In2AlGaN4 [P3m1] | PET-OMAD-S (machine-learned potential) (remark: doubtful: the cell and its end members may not have kept one structure) | energy of mixing ΔE_mix (reference states: InGaN2 and InAlN2, both in space group P3m1): 1.419 meV atom⁻¹
Si5C3Ge2 [I-4m2] | PET-OMat-S (machine-learned potential) | bulk modulus B: 131 GPa
InAlPBi [Pmm2, no. 25] | GGA-PBE | electronic density of states near the Fermi level (within about 0.4 eV): 0.081 states/eV per atom
VRuSi [F-43m], (110) surface, 6.0 Å film | PET-OMat-S (machine-learned potential) | γ_surf: 1.79 J m⁻²